DFT results

DFT-PBEsol run on Mo atom adsorbed on the (111) surface of bcc Mo, ideal cut (remark: the same calculation in r2SCAN missed its lab check; this ideal face wouldn't be stable in equilibrium) finished: diffusion barrier Em = 2.12 eV
PBEsol on r2SCAN geometries run on cubic hafnium(IV) carbide (#225), copper interstitial migration (remark: not checked against measurements) finished: migration energy for three-dimensional diffusion = 1.51 eV, E_sol of Cu at the highest saddle point (μ_Cu = E_bulk) = 7.05 eV
DFT-r2SCAN run on diffusion of the Si self-interstitial along the coincidence interface of C54 TiSi2(001) with bcc Ta(110), matched at 6:15 surface cells, rotated by 10.7°, Ta strained by 1.6% and 0.2%, with a the shortest axis and c the longest (remark: this method missed its lab check; an idealized interface; metastable, as the host can rebuild around the defect; may depend on the cell's width) finished: migration energy along [110] = 1.03 eV, migration barrier in the plane, perpendicular to [110] = 1.03 eV, lowest activation energy for migration along the boundary minus that in the bulk = 0.97 eV, migration barrier in the easiest direction minus the bulk's, plus the segregation energy = -0.80 eV
PBEsol on r2SCAN geometries run on hexagonal titanium carbosilicide (#194), copper interstitial migration (remark: not checked against measurements) finished: migration energy in the (001) plane = 0.44 eV, upper bound on the 3D migration barrier = 6.73 eV, E_sol of Cu at the highest saddle point (μ_Cu = E_bulk) = 1.17 eV
RPBE on r2SCAN geometries run on tetragonal elemental tantalum (#136), cobalt interstitial migration (remark: not checked against measurements; activation energies built on it missed their lab check) finished: migration energy for three-dimensional diffusion = 1.07 eV
PBEsol on r2SCAN geometries run on cubic zirconium(III) nitride (#225), platinum diffusion by exchange with a vacancy, on N's site, paired with a vacancy of N (remark: not checked against measurements; activation energies built on it missed their lab check) finished: migration energy for three-dimensional diffusion = 3.56 eV, energy of the highest solute–vacancy exchange transition state above the lowest-energy solute–vacancy pair = 2.92 eV
DFT-HSE06 run on α-quartz SiO2 (P3221), B migration by the interstitial mechanism, path: the lowest for long-range travel along one line, charge +3 (remark: not checked against measurements) finished: migration barrier Em = 0.90 eV
DFT-PBEsol run on diffusion of the interstitial H along the Σ19 (331)[1-10] symmetric tilt grain boundary in diamond-cubic Si, charge 0 (remark: not checked against measurements) finished: migration energy along [11̄0] = 0.29 eV, migration energy along [116̄] = 0.45 eV, lowest activation energy for migration along the boundary minus that in the bulk = 0.06 eV, migration barrier in the easiest direction minus the bulk's, plus the segregation energy = -0.25 eV